HSE06 ΔSCF on r2SCAN+rVV10 geometries run on hydroxylated α-Al2O3(0001) surface with 5.1 terminal and 5.1 bridging OH groups per nm², surface Al atom (bonded to 3 O, and to Cl of the adsorbate; 1.7 Å below the adsorbate-free surface's top heavy atom) beside reacted BCl3 (split into BCl2 (on O) and Cl (on Al)), at a coverage of 0.73/nm² (remark: its lab check passed, but had no case like this; its calibration, in a metal, may not carry over; other products may be lower) finished: binding energy Eb of the aluminum 2p3/2 level with respect to the vacuum level of the surface without adsorbates (calibrated to one measured line) = 79.78 eV